Calculated properties

Task: estimate the DFT (r2SCAN) result for an ordered In0.5Ga0.5P(11-20) slab [P3m1] (d_slab = 8.0 Å).
Answer: electron affinity χ 3.71 eV

Q: What does DFT (r2SCAN) give for ordered Si0.5Ge0.5C2N4 [P-43m] (remark: doubtful)?
A: The electron effective mass m* is 1.13 m_e.

Q: What does DFT (LDA) give for a scandium dopant on a calcium site in CaHgGeSb2 [P-6m2] (1 out of 6) (remark: doubtful: it includes the strain energy of another functional's geometry)?
A: The substitution energy E_sub is 0.10 eV.

Q: What does DFT (LDA) give for the (110) surface of zinc-blende GaSb [F-43m] (8.8 Å film) (remark: doubtful: it includes the strain energy of another functional's geometry)?
A: The γ_surf is 0.63 J/m².